Simulation summary

formula, case, functional, remark, result
solid Cu2(C9H19N2O)2 (C9H19N2O has SMILES CCOC(=NC(C)C)[N-]C(C)C), "molecular solid, space group: P21/c, formula units per primitive cell: 2", rev-vdW-DF2, -, mean Cu-N bond length 1.873 Å; mean bridged Cu-Cu distance 2.468 Å; shortest intermolecular C-H contact 2.73 Å; shortest intermolecular H-H contact 2.26 Å; shortest intermolecular C-C contact 3.49 Å; shortest intermolecular Cu-C contact 3.52 Å
solid Cu(C15H21N2)2 (C15H21N2 has SMILES CN=C(C=C(C)[N-]CC(C)C)c1ccccc1), "molecular crystal, space group C2/c, 2 formula units per primitive cell", rev-vdW-DF2, -, mean Cu-N bond length 1.965 Å; shortest intermolecular C-H contact 2.67 Å; shortest intermolecular H-H contact 2.14 Å; shortest intermolecular C-C contact 3.46 Å; shortest intermolecular Cu-C contact 4.33 Å
solid Cu4(hmds)2(C7H16N3)2 (C7H16N3 has SMILES CCN(CC)C(=[N-])N(C)C), "molecular crystal, space group Pc, 2 formula units per primitive cell", rev-vdW-DF2, -, mean Cu-N bond length 1.872 Å; mean bridged Cu-Cu distance 2.683 Å; shortest intermolecular H-H contact 2.05 Å; shortest intermolecular C-H contact 2.79 Å; shortest intermolecular N-H contact 2.85 Å
solid Cu2(C10H21N2)2 (C10H21N2 has SMILES CCC(C)N=C(C)[N-]C(C)CC), "molecular crystal, space group C2/c, 2 formula units per primitive cell, an ordered model of a disordered crystal", rev-vdW-DF2, "the crystal's structure is less sure, from a coarse mesh", mean Cu-N bond length 1.883 Å; mean bridged Cu-Cu distance 2.408 Å; shortest intermolecular C-H contact 2.84 Å; shortest intermolecular H-H contact 2.34 Å; shortest intermolecular C-C contact 3.73 Å; shortest intermolecular Cu-C contact 3.53 Å